Computed values

Task: estimate the hybrid DFT (HSE06) result for a chromium atom occupying an aluminum lattice site (CrAl) in wurtzite AlN (charge +1, spin 1, about C3v symmetry, nucleus: Al with 4 N at 1.88 to 1.92 Å, 4.95 Å from the atom with the most spin) (remark: the isotropic part lacks core polarization).
Answer: ²⁷Al isotropic hyperfine coupling constant 0.19 MHz and ²⁷Al dipolar hyperfine coupling b (A<sub>∥</sub> = a<sub>iso</sub> + 2b) 0.16 MHz